According to r²SCAN, the (100) surface of Ta2Pd in Fmmm (12.7 Å film) has a DOS near E_F (about ±0.2 eV) of 0.828 states/eV per atom. At the PBEsol0 level, Zr3S4Se2 in P-3m1 shows a theoretical widest gap in the density of states around E_F of 1.879 eV and a theoretical HOMO-LUMO energy gap ΔE_HL of 1.879 eV. At the r2SCAN+rVV10 level, rhombohedral CoPt2Ni in R-3m (remark: doubtful: it includes the strain energy of another functional's geometry) shows a formation energy from the elements of -0.1 eV per atom. At the HSE06 level, the orthorhombic Pd6NiIn5 (0 0 1) surface in Immm (12.9 Å slab) shows a vacuum work function of 4.3 eV. At the HSE06+D3(BJ) level, Ti3S4Te2 in C2/m shows a formation energy from the elements of -1.3 eV per atom. According to PET-OMat-S (machine-learned potential), Ag substituting for Au in CoAuSn6 in R-3 (1 in 4) has an energy of substitution of 0.6 eV. At the optB88-vdW level, cubic Mo6PtGa in Pm-3 (remark: doubtful: the average over energy may be far from the value at the Fermi level itself, and can even change the other way) shows a DOS near E_F (about ±0.4 eV) of 0.715 states/eV per atom. According to r²SCAN, the tetragonal Sc2PdCu2 (1 0 0) surface in I4/mmm (9.9 Å slab) has a DOS near E_F (about ±0.2 eV) of 0.494 states/eV per atom. According to TM, the (110) surface of TiCrIrZn in F-43m (10.7 Å film) has a vacuum work function of 4.7 eV. At the r²SCAN level, monoclinic MgIn2S2Te2 in C2 shows a bulk modulus B_0 of 29 GPa. According to r²SCAN, SnGe4S2Te3 in R3m has a volume of 26 Å³/atom. According to TM, In2GaAl3Sb6 in P2 has a theoretical widest gap in the density of states around E_F of 0.735 eV and a theoretical HOMO-LUMO energy gap ΔE_HL of 0.735 eV. According to PET-OMat-S (machine-learned potential), tetragonal Ga2S2Se in I4_1md has a bulk modulus B_0 of 25 GPa. At the HSE06 level, a substitutional vanadium impurity at the Cd site in orthorhombic Cd2GeAs4 in Pnma (substituted fraction x = 1/8) shows an energy of substitution of -0.4 eV. At the GGA-PBEsol level, the neutral F vacancy (V_F) in trigonal SrZn2F6 in P-31m (27 atoms/cell) shows a M_tot per cell of 1 Bohr magnetons and a maximum site-projected spin moment of 0.082 Bohr magnetons. According to GGA-PBEsol, a (0001)-oriented film of Ti6Al2O (thickness t ≈ 9 Å (ordered-cell indices), Zr substitution at the outermost Ti sites) (remark: doubtful) has a DOS near E_F (about ±0.2 eV) of 1.092 states/eV per atom and a maximum site-projected spin moment of 0.258 Bohr magnetons.